DFT results

## Fe3GaIn2 (P4/mmm)
DFT-r2SCAN results
remark: doubtful: it relaxed to a cell whose proportions differ from the given one's by over 8%
magnetic moment per atom: 1.2 μB per atom

## zinc monoxide (No. 186)
DFT-r2SCAN results
conduction-band effective mass: 0.18 m0
lab value: ZnO (phase not stated): electron mass 0.27 m_e (4 K)